DFT results

## ThSi2-type YSi2 in I4_1/amd, No. 141, +3% uniaxial strain along [100], other dimensions held
PET-OMat-S (machine-learned potential) results
energy relative to the unstrained cell: 5.067 meV/atom
uniaxial stress, positive in tension: 2.671 GPa

## CaZnOS in P6_3mc, No. 186, -0.75% uniaxial strain along [11-20]
r²SCAN results
energy relative to the unstrained cell: 0.321 meV/atom
uniaxial stress, positive in tension: -0.800 GPa